Simulation summary

Mg3InN3 (space group P4/mmm) / HISS / lowest optical phonon frequency at Γ (imaginary shown as negative) 106.0 cm⁻¹
InSb3SeTe5 (space group Pm, #6) / PET-OMat-S+D3(BJ) (machine-learned potential) / lowest optical phonon frequency at Γ (imaginary shown as negative) 42.61 cm⁻¹
ordered Cd0.8Mg0.2S0.8Se0.2 (space group R3m, #160), under biaxial strain of +1.6% in the (11-20) plane / r²SCAN / lowest optical phonon frequency at Γ (imaginary shown as negative) 28.88 cm⁻¹
Y2ZrC3 (space group I4/mmm) / MACE-MPA-0 (machine-learned potential) / lowest optical phonon frequency at Γ (imaginary shown as negative) -64.99 cm⁻¹
TiTaWAl (space group F-43m) / SOGGA / lowest optical phonon frequency at Γ (imaginary shown as negative) 152.4 cm⁻¹
Pt2AgSn (space group Fm-3m) / PET-MAD-S 1.6 (machine-learned potential) / lowest optical phonon frequency at Γ (imaginary shown as negative) 70.77 cm⁻¹
Na3TeF (space group Pm-3m, #221), under biaxial strain of -2.4% in the (001) plane, other dimensions fixed / r²SCAN / lowest optical phonon frequency at Γ (imaginary shown as negative) 121.3 cm⁻¹
BeMgSi2P4 (space group I-4, #82) / PBEsol / lowest optical phonon frequency at Γ (imaginary shown as negative) 130.8 cm⁻¹
Cs2CaI3Cl (space group Immm, #71) / r2SCAN+D4 / lowest optical phonon frequency at Γ (imaginary shown as negative) 22.85 cm⁻¹ / one-third of the trace of the high-frequency dielectric tensor 2.910 / directionally averaged long-wavelength refractive index 1.706
strontium acetylide (space group P4_2/mnm, #136) / LDA / lowest optical phonon frequency at Γ (imaginary shown as negative) -98.97 cm⁻¹
TiPt2Cu (space group I4/mmm, #139) / PBEsol / lowest optical phonon frequency at Γ (imaginary shown as negative) 114.0 cm⁻¹
Rh2ZnAl (space group Fm-3m, #225) / MACE-MPA-0 (machine-learned potential) / lowest optical phonon frequency at Γ (imaginary shown as negative) 185.4 cm⁻¹
In2Al2AsBi3 (space group R3m, #160) / r²SCAN / lowest optical phonon frequency at Γ (imaginary shown as negative) 24.40 cm⁻¹
CoNi3Cu2 (space group P3m1, #156) / r²SCAN / lowest optical phonon frequency at Γ (imaginary shown as negative) 67.95 cm⁻¹
Ga2S2Te (space group Cc), +1.5% uniaxial strain along [100] / r²SCAN / lowest optical phonon frequency at Γ (imaginary shown as negative) 55.04 cm⁻¹
Al3B2As5 (space group R3m, #160), constrained to the Ga3B2As5 lattice / SevenNet-l3i5 (machine-learned potential) / lowest optical phonon frequency at Γ (imaginary shown as negative) 45.60 cm⁻¹